[r2SCAN] Ca2Rh5GaGe2 (P4/mbm): C_abs/V of a small sphere in water (400–700 nm) = 19 μm²/μm³, C_abs/V of a small sphere in water (700–1350 nm) = 5.7 μm²/μm³
[r2SCAN] NiRhCu6 (Amm2): C_abs/V of a small sphere in water (400–700 nm) = 16 μm²/μm³, C_abs/V of a small sphere in water (700–1350 nm) = 3.3 μm²/μm³
[r2SCAN] Mg14ZrCu (Amm2): C_abs/V of a small sphere in water (400–700 nm) = 10 μm²/μm³, C_abs/V of a small sphere in water (700–1350 nm) = 2.3 μm²/μm³
[r2SCAN] La2Ir4As3P (P-4m2): C_abs/V of a small sphere in water (400–700 nm) = 13 μm²/μm³, C_abs/V of a small sphere in water (700–1350 nm) = 6.3 μm²/μm³
[r2SCAN] Rh4PdPt2 (R-3m): C_abs/V of a small sphere in water (400–700 nm) = 7.8 μm²/μm³, C_abs/V of a small sphere in water (700–1350 nm) = 1.4 μm²/μm³
[r2SCAN] La4RuIr2 (C2/m): C_abs/V of a small sphere in water (400–700 nm) = 11 μm²/μm³, C_abs/V of a small sphere in water (700–1350 nm) = 4.3 μm²/μm³
[r2SCAN] Ag6Zn6Ga (P6/mmm): C_abs/V of a small sphere in water (400–700 nm) = 11 μm²/μm³, C_abs/V of a small sphere in water (700–1350 nm) = 2.4 μm²/μm³
[r2SCAN] La2ScIn (P4/mmm): C_abs/V of a small sphere in water (400–700 nm) = 18 μm²/μm³, C_abs/V of a small sphere in water (700–1350 nm) = 3.9 μm²/μm³
[r2SCAN] Sc8SbAs3Te4 (R-3m): C_abs/V of a small sphere in water (400–700 nm) = 12 μm²/μm³, C_abs/V of a small sphere in water (700–1350 nm) = 9.5 μm²/μm³
[r2SCAN] Cs7O (P-6m2): C_abs/V of a small sphere in water (400–700 nm) = 11 μm²/μm³, C_abs/V of a small sphere in water (700–1350 nm) = 51 μm²/μm³
[r2SCAN] Sc3Au4Al7 (C2/m): C_abs/V of a small sphere in water (400–700 nm) = 15 μm²/μm³, C_abs/V of a small sphere in water (700–1350 nm) = 4.7 μm²/μm³
[r2SCAN] L12 NbRh3: C_abs/V of a small sphere in water (400–700 nm) = 5.7 μm²/μm³, C_abs/V of a small sphere in water (700–1350 nm) = 2.6 μm²/μm³
[r2SCAN] HfNbMoZn (P4mm): C_abs/V of a small sphere in water (400–700 nm) = 10 μm²/μm³, C_abs/V of a small sphere in water (700–1350 nm) = 4.3 μm²/μm³
[r2SCAN+rVV10] SmTe2 (P4/nmm): C_abs/V of a small sphere in water (400–700 nm) = 11 μm²/μm³, C_abs/V of a small sphere in water (700–1350 nm) = 12 μm²/μm³
[r2SCAN] Sr2Zn3In6 (P-62m): C_abs/V of a small sphere in water (400–700 nm) = 9.8 μm²/μm³, C_abs/V of a small sphere in water (700–1350 nm) = 3.6 μm²/μm³
[r2SCAN] Sc6NiSi2 (P-62m): C_abs/V of a small sphere in water (400–700 nm) = 17 μm²/μm³, C_abs/V of a small sphere in water (700–1350 nm) = 6.9 μm²/μm³